At the a mean-field microkinetic model on RPBE//rev-vdW-DF2 (worse than guessing on published processes) level, thermal-mode ALD Mo on Mo(110) (precursor: Mo(CH2CHCH2)4, co-reactant: H2) (doses: 10 Pa for 2 s then 100 Pa for 10 s, with 5 s purges) (remark: this model missed its lab check; the precursor already loosens a ligand as it lands; the model has no sink for the precursor's carbon, so any that stays limits growth; no growth of Mo, with solid C favoured; that may be false, as this functional puts deposition too far uphill) shows a net Mo atom uptake per ALD cycle at 100 °C of 0.00 atoms/nm², a net Mo atom uptake per ALD cycle at 200 °C of 0.00 atoms/nm², a net Mo atom uptake per ALD cycle at 300 °C of 0.00 atoms/nm² and a net Mo atom uptake per ALD cycle at 400 °C of 0.0070 atoms/nm².